First-principles data

Within GGA-PBEsol, ordered BaHf₀.₅Zr₀.₅O₃ in Fm3̄m, no. 225 is found to have an E_f of -3.55 eV/atom.
Within GGA-PBEsol, AuKH₂O₂ in Pm, no. 6 is found to have an E_f of -0.78 eV/atom.
Within revPBE, RuMoN₂ in P3m1, no. 156 (remark: doubtful: it includes the strain energy of another functional's geometry) is found to have an E_f of 0.09 eV/atom.
Within LDA, Pd₆Ge₂Si in P6̄2c, no. 190 (remark: doubtful: it includes the strain energy of another functional's geometry) is found to have an E_f of -0.59 eV/atom.